First-principles data

ZrTiTa2V4Ge4 [Pmm2], 2 + 2 superlattice by r2SCAN-L => near-Fermi-level density of states (DOS, window half-width ≈ 0.4 eV) 0.510 states/eV per atom
orthorhombic Ca₂Ga₄SnGe [Cmmm, No. 65] by vdW-DF2 => near-Fermi-level density of states (DOS, window half-width ≈ 0.4 eV) 0.559 states/eV per atom
trigonal MnS₂ [P3̄m1, No. 164] by rev-vdW-DF2 => near-Fermi-level density of states (DOS, window half-width ≈ 0.4 eV) 0.500 states/eV per atom, spin polarisation in the vicinity of the Fermi level -29.05 %, maximum local spin moment 2.734 μB; vs expt.: MnS2 (Pa-3): ordered moment = 5 μB (for Mn, 4.2 K)
tetragonal Sr₂Pt₆BC [P4mm, No. 99], 1 + 1 superlattice by revTPSS => near-Fermi-level density of states (DOS, window half-width ≈ 0.4 eV) 0.282 states/eV per atom
trigonal Ba₂PtCuBiSb [P3m1, No. 156], 2 + 2 superlattice by MGGAC (remark: doubtful: the k-mesh, or the interpolation on it, may be too coarse) => near-Fermi-level density of states (DOS, window half-width ≈ 0.4 eV) 0.356 states/eV per atom
tetragonal Os₄Al [I4/m, No. 87] by r2SCAN => near-Fermi-level density of states (DOS, window half-width ≈ 0.4 eV) 0.913 states/eV per atom
TaNbSe2S2 [Cm], 1 + 1 superlattice by rMS-RPBEl => near-Fermi-level density of states (DOS, window half-width ≈ 0.4 eV) 0.490 states/eV per atom
rhombohedral TiCo₂Al₂ [R3m, No. 160] by r2SCAN => near-Fermi-level density of states (DOS, window half-width ≈ 0.4 eV) 0.826 states/eV per atom, spin polarisation in the vicinity of the Fermi level -26.71 %, maximum local spin moment 1.070 μB
rhombohedral IrPtAl₂ [R3̄m, No. 166], 2 + 2 superlattice by PBEsol => near-Fermi-level density of states (DOS, window half-width ≈ 0.4 eV) 0.459 states/eV per atom
hexagonal YPtNiIn [P6₃mc, No. 186] by MN12-SX => near-Fermi-level density of states (DOS, window half-width ≈ 0.4 eV) 0.468 states/eV per atom
Zr3Ta3AlIr [R3], 1 + 1 superlattice by LDA (VWN) => near-Fermi-level density of states (DOS, window half-width ≈ 0.4 eV) 0.739 states/eV per atom
monoclinic SrIrRhB₂ [P2/c, No. 13], 2 + 2 superlattice by OFR2 => near-Fermi-level density of states (DOS, window half-width ≈ 0.4 eV) 0.210 states/eV per atom
monoclinic U₂BiSbTe₂ [P2₁/m, No. 11], 2 + 2 superlattice by HSE06 => near-Fermi-level density of states (DOS, window half-width ≈ 0.4 eV) 0.432 states/eV per atom, spin polarisation in the vicinity of the Fermi level 66.57 %, maximum local spin moment 2.695 μB
rhombohedral TiTaRuCo₃ [R3m, No. 160] by HSE06 => near-Fermi-level density of states (DOS, window half-width ≈ 0.4 eV) 0.856 states/eV per atom
rhombohedral Hf₄CuZnGa₂ [R3̄m, No. 166] by LDA => near-Fermi-level density of states (DOS, window half-width ≈ 0.4 eV) 0.658 states/eV per atom
CuAl2-type AgIn₂ by PBEsol => near-Fermi-level density of states (DOS, window half-width ≈ 0.4 eV) 0.390 states/eV per atom